{"formula": "GdOs2B2", "sg": "Fddd", "xc": "r²SCAN", "V/N [Å³ per atom]": 15}